Computed values

- WPd₂ (Immm, #71): r²SCAN magnetic moment 0.00 Bohr magnetons per atom
- Sm₄Cd₂PdPtO₁₂ (P2₁/c, #14): the study of doping limits (r²SCAN, against HSE06's band edges) n-type doping limit below the conduction band minimum 0.79 eV, VBM-referenced Fermi energy at the hole-doping limit 0.50 eV, lower of the two doping limits, each measured into the gap from its band edge 0.50 eV
- BiOF (bismuth oxyfluoride) (Pbcm, #57): r²SCAN+D4 bulk modulus B 66 GPa
- LiBaGaN₂ (P2₁/c, #14): r²SCAN+U ΔSCF, scaled to measurement estimated lowest 4f→5d absorption energy of Ce³⁺ 2.14 eV
- La₂CeYTi₂O₁₀ (Pm, #6): HSE calculated Eg (direct) 2.31 eV
- Ge13Si4 (P3m1), no spin: r²SCAN ρ_calc 4.69 g/cc, cohesive energy 3.84 eV/atom, DOS at the Fermi level 0.296 per eV per atom
- CdSnAs₄ (Pnma, #62): r²SCAN+rVV10 volume per atom 27.4 Å3/atom
- CaLaZn(PO4)F4 (I-4): r²SCAN magnetic moment 0.00 Bohr magnetons per atom
- GdNiSn2 (Pnma): r²SCAN ρ_calc 8.58 g/cc, energy relative to competing phases -24 meV/atom, cohesive energy 4.38 eV/atom, DOS at the Fermi level 0.37 per eV per atom
- AcTe₃ (P2₁/m, #11): r²SCAN+rVV10 ΔHf -1.06 eV/atom
- stishovite (silica) (P4₂/mnm, #136): r²SCAN static εr 10.6; vs observed: SiO2 (amorphous, fused silica): static permittivity 3.78
- bixbyite indium oxide: r²SCAN+U ΔHf -1.94 eV/atom; vs observed: formation enthalpy -927.4 kJ/mol (298 K)